Formula, System, Functional, Remark, Isotropic ¹⁷O hyperfine coupling a [MHz], Axial ¹⁷O hyperfine coupling b (A∥ = a + 2b) [MHz], Quadrupole coupling eQVzz/h of ¹⁷O [MHz], Field-gradient asymmetry η, Net spin on the atom (in its Voronoi cell) [electrons], Net s spin on the atom (in its PAW sphere) [electrons]
baddeleyite-type hafnium oxide, "Se(O) center, charge +3, spin 1/2, on the O site with 3 Hf at a mean 2.08 Å, about C1 symmetry, nucleus: O with 1 Se at 1.98 Å and 3 Hf at 2.13 to 2.24 Å, 1.98 Å from the atom with the most spin", HSE06, this charge is never the stable one, -23.3, -15.9, -5.30, 0.14, 0.093, 0.003